- Al2Ga2SiO8 in C2/m, No. 12: GGA-PBEsol electron effective mass 0.37 m_0
- NaMg4LaBi4 intermetallic in P2/m, No. 10: GGA-PBEsol electron effective mass 0.17 m_0
- Zn4Te3S in P-43m, No. 215: rSCAN electron effective mass 0.26 m_0
- Hf2ZrTiO8 (hafnium zirconium titanium oxide) in R3m, No. 160: GGA-PBE electron effective mass 2.69 m_0
- RbAgO (rubidium silver oxide) in I4/mmm, No. 139: GGA-PBEsol electron effective mass 0.49 m_0
- cubic BaTiO3 in Pm-3m: WC electron effective mass 0.60 m_0; vs expt.: BaTiO3 (P4mm): electron mass 6.5 m_e
- Ga3PAsSb in Imm2, No. 44: r2SCAN meta-GGA electron effective mass 0.06 m_0
- LaYAl2O6 (lanthanum yttrium aluminum oxide) in R32, No. 155: PW91 (remark: doubtful: the k-points may have missed a band edge, or a crossing of bands) electron effective mass 1.30 m_0